Computed values

When holes in Li4SeO5 (C2/c) is calculated with HSE06 + SOC, the Seebeck coefficient at 600 K (doping 1e+18 per cm³) is 780 μV/K, the Seebeck coefficient at 600 K (doping 1e+19 per cm³) is 582 μV/K, the Seebeck coefficient at 600 K (doping 1e+20 per cm³) is 385 μV/K and the Seebeck coefficient at 600 K (doping 1e+21 per cm³) is 197 μV/K.
When electrons in ZrV2O7 (Pa-3) is calculated with r2SCAN + SOC, the Seebeck coefficient at 600 K (doping 1e+18 per cm³) is -672 μV/K, the Seebeck coefficient at 600 K (doping 1e+19 per cm³) is -474 μV/K, the Seebeck coefficient at 600 K (doping 1e+20 per cm³) is -280 μV/K and the Seebeck coefficient at 600 K (doping 1e+21 per cm³) is -110 μV/K.
We ran HSE06 + SOC on holes in the valence band of scandium thallium carbide Sc3TlC (Pm-3m) and found that its Seebeck coefficient at 600 K (doping 1e+18 per cm³) is -9 μV/K, its Seebeck coefficient at 600 K (doping 1e+19 per cm³) is -4 μV/K, its Seebeck coefficient at 600 K (doping 1e+20 per cm³) is 53 μV/K and its Seebeck coefficient at 600 K (doping 1e+21 per cm³) is 75 μV/K.
We ran HSE06 + SOC on holes in the valence band of Sn2TeSe6 (C2/m) and found that its Seebeck coefficient at 600 K (doping 1e+18 per cm³) is 500 μV/K, its Seebeck coefficient at 600 K (doping 1e+19 per cm³) is 400 μV/K, its Seebeck coefficient at 600 K (doping 1e+20 per cm³) is 213 μV/K and its Seebeck coefficient at 600 K (doping 1e+21 per cm³) is 60 μV/K.
When holes in the valence band of Ba2CuO2Cl (R-3m) is calculated with HSE06 + SOC (remark: The holes are so heavy that they may hop rather than move in bands, which the calculation assumes), the Seebeck coefficient at 600 K (doping 1e+18 per cm³) is 865 μV/K, the Seebeck coefficient at 600 K (doping 1e+19 per cm³) is 667 μV/K, the Seebeck coefficient at 600 K (doping 1e+20 per cm³) is 468 μV/K and the Seebeck coefficient at 600 K (doping 1e+21 per cm³) is 268 μV/K.
We ran HSE06 + SOC on electrons in Cd2Si2AsP3 (C2) and found that its Seebeck coefficient at 600 K (doping 1e+18 per cm³) is -472 μV/K, its Seebeck coefficient at 600 K (doping 1e+19 per cm³) is -281 μV/K, its Seebeck coefficient at 600 K (doping 1e+20 per cm³) is -141 μV/K and its Seebeck coefficient at 600 K (doping 1e+21 per cm³) is -64 μV/K.
When mobile electrons in L12 Pt3Pb (Pm-3m) is calculated with r2SCAN + SOC (remark: The undoped crystal's own electrons and holes change the coefficient by 10 μV/K or more up to 10²¹ per cm³ at 300 K, up to 10²¹ at 600 K and up to 10²¹ at 900 K, and the second set's often at heavier doping and lower temperature too. Those values, of which some even have their sign reversed, hang on the overlap, and on giving electrons and holes the same relaxation time. HSE06 gives these bands no gap), the Seebeck coefficient at 600 K (doping 1e+18 per cm³) is 25 μV/K, the Seebeck coefficient at 600 K (doping 1e+19 per cm³) is 24 μV/K, the Seebeck coefficient at 600 K (doping 1e+20 per cm³) is 22 μV/K and the Seebeck coefficient at 600 K (doping 1e+21 per cm³) is -17 μV/K.
We ran HSE06 + SOC on holes in NbRhSn (F-43m) and found that its Seebeck coefficient at 600 K (doping 1e+18 per cm³) is 743 μV/K, its Seebeck coefficient at 600 K (doping 1e+19 per cm³) is 545 μV/K, its Seebeck coefficient at 600 K (doping 1e+20 per cm³) is 355 μV/K and its Seebeck coefficient at 600 K (doping 1e+21 per cm³) is 199 μV/K.